Simulation summary

Within LDA, Tl2IBr (space group P4/mmm, no. 123) is found to have a bulk modulus of 28 GPa.